First-principles data

Calculations on the Sn_Hf–Nᵢ center in monoclinic hafnium dioxide (charge +2, spin 1/2, about C1 symmetry, nucleus: Sn with 6 O at 2.03 to 2.29 Å, part of the defect, 3.3 Å from the atom with the most spin) with PBEsol on HSE06 geometries yield a net unpaired spin inside the atomic Voronoi polyhedron of 0.007 electrons.
Calculations on the point defect Mn_Si in zinc-blende carborundum (3C polytype, charge 0, spin 3/2, about Cs symmetry, nucleus: Mn with 4 C at 1.97 to 1.99 Å, part of the defect and with the most spin) with PBEsol on HSE06 geometries yield a net unpaired spin inside the atomic Voronoi polyhedron of 2.576 electrons.
With PBEsol on HSE06 geometries, we obtain for the B_Si–F_O center in zircon-type hafnium orthosilicate (charge +1, spin 1/2, about Cs symmetry, nucleus: Hf with 8 O at 2.10 to 2.31 Å, 4.01 Å from the atom with the most spin) a net unpaired spin inside the atomic Voronoi polyhedron of 0.002 electrons.
With HSE, we obtain for the La_Zr–W_Hf center in ordered Hf₀.₅Zr₀.₅O₂ in Pc (polar orthorhombic phase, Hf and Zr in alternate (001) planes, charge 0, spin 1/2, about C1 symmetry, nucleus: Zr with 7 O at 2.03 to 2.26 Å, 3.46 Å from the atom with the most spin) a net unpaired spin inside the atomic Voronoi polyhedron of 0.004 electrons, a local s-channel spin population (PAW-sphere projection) of 0.002 electrons and a N_d↑ − N_d↓ in the atom's PAW sphere of 0.003 electrons.
With DD-PBE0 on HSE06 geometries, we obtain for the Ag_Zn–Sn_Zn center in zinc(II) oxide (charge +2, spin 1/2, about C1 symmetry, nucleus: Sn with 5 O at 1.96 to 2.15 Å, part of the defect, 3.24 Å from the atom with the most spin) a net unpaired spin inside the atomic Voronoi polyhedron of -0.001 electrons.
Calculations on the N_O–N_O center in tetragonal rutile stannic oxide (charge -1, spin 1/2, about Cs symmetry, nucleus: Sn with 5 O at 2.05 to 2.08 Å and 1 N at 2.11 Å, 2.11 Å from the atom with the most spin, mean of 2 alike) with r²SCAN on HSE06 geometries yield a net unpaired spin inside the atomic Voronoi polyhedron of -0.006 electrons.
Calculations on the P_In–V_In center in indium(III) phosphide (charge 0, spin 1/2, about Cs symmetry, nucleus: In with 4 P at 2.55 to 2.58 Å, 2.55 Å from the atom with the most spin, mean of 2 alike) with PBEsol on HSE06 geometries (remark: a lower, rearranged state exists) yield a net unpaired spin inside the atomic Voronoi polyhedron of 0.009 electrons.
Calculations on C on O's site next to S on O's site in alpha-quartz SiO2 in P3221 (charge +1, spin 1/2, about C1 symmetry, nucleus: Si with 3 O at 1.58 to 1.60 Å and 1 S at 2.27 Å, 3.61 Å from the atom with the most spin) with DD-PBE0 on HSE06 geometries yield a net unpaired spin inside the atomic Voronoi polyhedron of 0.045 electrons.
With r²SCAN on HSE06 geometries, we obtain for the Mg_Al–Mg_Al center in θ-aluminium oxide (charge 0, spin 1, on the Al site with 6 O at a mean 1.93 Å and the Al site with 6 O at a mean 1.93 Å, about Ci symmetry, nucleus: Mg with 6 O at 1.96 to 2.13 Å, part of the defect, 2.13 Å from the atom with the most spin, mean of 2 alike) a net unpaired spin inside the atomic Voronoi polyhedron of -0.004 electrons.
With r²SCAN on HSE06 geometries, we obtain for the B_Ga–P_N center in gallium(III) nitride (charge +1, spin 1/2, about Cs symmetry, nucleus: P with 1 B at 2.15 Å and 3 Ga at 2.25 to 2.26 Å, part of the defect and with the most spin) (remark: this charge is never the stable one) a net unpaired spin inside the atomic Voronoi polyhedron of 0.304 electrons.
Calculations on the point defect Y_La in A-lanthanum(III) oxide (charge -1, spin 1/2, about Cs symmetry, nucleus: La with 7 O at 2.32 to 2.75 Å, 3.87 Å from the atom with the most spin) with r²SCAN on HSE06 geometries (remark: the defect's images may have set the spin's place) yield a net unpaired spin inside the atomic Voronoi polyhedron of 0.008 electrons.
Calculations on the Ge_C–Cᵢ center in diamond (carbon) (charge +1, spin 1/2, about C1 symmetry, nucleus: C with 3 C at 1.30 to 1.39 Å, part of the defect, 1.3 Å from the atom with the most spin) with r²SCAN on HSE06 geometries yield a net unpaired spin inside the atomic Voronoi polyhedron of 0.203 electrons.
With DD-PBE0 on HSE06 geometries, we obtain for the Pt_Si–Te_Si center in elemental silicon (charge +1, spin 1/2, about Cs symmetry, nucleus: Si with 4 Si at 2.35 to 2.36 Å, 5.88 Å from the atom with the most spin, mean of 2 alike) a net unpaired spin inside the atomic Voronoi polyhedron of 0.031 electrons.
With r²SCAN on HSE06 geometries, we obtain for the point defect Fe_Zr in monoclinic zirconium oxide (charge -2, spin 2, about C1 symmetry, nucleus: Zr with 7 O at 1.96 to 2.34 Å, 3.87 Å from the atom with the most spin) a net unpaired spin inside the atomic Voronoi polyhedron of 0.004 electrons.
With r²SCAN on HSE06 geometries, we obtain for the point defect Ti_Al in aluminium nitride (charge 0, spin 1/2, about Cs symmetry, nucleus: Ti with 4 N at 1.96 to 2.06 Å, part of the defect and with the most spin) a net unpaired spin inside the atomic Voronoi polyhedron of 0.849 electrons.
Calculations on the Ga_Ge–N_Ge center in germanium (at the measured lattice, charge -1, spin 1/2, about C3v symmetry, nucleus: Ge with 1 N at 2.08 Å and 3 Ge at 2.50 Å, with the most spin, mean of 3 alike) with DD-PBE0 on HSE06 geometries (remark: the cell is far too small for this state; sensitive to the k-mesh) yield a net unpaired spin inside the atomic Voronoi polyhedron of 0.062 electrons.
With HSE, we obtain for the point defect Cr_Ge in argutite (germanium oxide) (charge -1, spin 3/2, about D2h symmetry, nucleus: Cr with 6 O at 1.94 to 1.97 Å, part of the defect and with the most spin) a net unpaired spin inside the atomic Voronoi polyhedron of 2.814 electrons, a local s-channel spin population (PAW-sphere projection) of 0.022 electrons, a local p-channel spin population (PAW-sphere projection) of 0.027 electrons and a N_d↑ − N_d↓ in the atom's PAW sphere of 2.801 electrons.
With r²SCAN on HSE06 geometries, we obtain for the point defect Ti_Y in cubic yttrium(III) oxide in Ia3̄ (charge 0, spin 1/2, on the Y site with 6 O at a mean 2.28 Å, about S6 symmetry, nucleus: Y with 6 O at 2.25 to 2.32 Å, 3.46 Å from the atom with the most spin, mean of 6 alike) a net unpaired spin inside the atomic Voronoi polyhedron of 0.001 electrons.
Calculations on the Li_Ga–Liᵢ center in beta-gallia (charge 0, spin 1/2, on the Ga site with 4 O at a mean 1.84 Å, about C1 symmetry, nucleus: Ga with 4 O at 1.82 to 1.87 Å, 3.26 Å from the atom with the most spin) with r²SCAN on HSE06 geometries (remark: a lower, rearranged state exists) yield a net unpaired spin inside the atomic Voronoi polyhedron of -0.002 electrons.
With PBEsol on HSE06 geometries, we obtain for the point defect Au_Ga in gallium(III) phosphide (charge -1, spin 1/2, about Cs symmetry, nucleus: P with 4 Ga at 2.35 to 2.37 Å, 3.84 Å from the atom with the most spin) a net unpaired spin inside the atomic Voronoi polyhedron of 0.018 electrons.
With DD-PBE0 on HSE06 geometries, we obtain for the point defect Ag_Ga in gallium(III) arsenide (charge -1, spin 1/2, about C1 symmetry, nucleus: As with 3 Ga at 2.42 to 2.44 Å and 1 Ag at 2.55 Å, with the most spin) (remark: sensitive to the k-mesh) a net unpaired spin inside the atomic Voronoi polyhedron of 0.241 electrons.
With DD-PBE0 on HSE06 geometries, we obtain for the point defect Mn_Si in orthorhombic disilicon dinitride oxide in Cmc2₁ (charge -2, spin 5/2, about C1 symmetry, nucleus: Si with 3 N at 1.64 to 1.75 Å and 1 O at 1.65 Å, 3.01 Å from the atom with the most spin, mean of 2 alike) a net unpaired spin inside the atomic Voronoi polyhedron of 0.012 electrons.
With HSE, we obtain for the point defect Ag_Si in beta-trisilicon tetranitride (charge 0, spin 3/2, about Cs symmetry, nucleus: Si with 4 N at 1.72 to 1.73 Å, 1.73 Å from the atom with the most spin, the higher in axial coupling's size of 2 such) a net unpaired spin inside the atomic Voronoi polyhedron of 0.006 electrons, a local s-channel spin population (PAW-sphere projection) of -0.003 electrons, a local p-channel spin population (PAW-sphere projection) of -0.004 electrons and a N_d↑ − N_d↓ in the atom's PAW sphere of 0.008 electrons.